Simulation summary

HSE06+D3(BJ) predicts that SbNSe (space group P21/c) has a calculated E_gap of 1.5 eV.

mTASK predicts that a (11-20)-oriented ordered Cs0.5Na2.5Bi surface (space group P3m1) (film thickness 10.9 Å) has a calculated E_gap of 1.5 eV.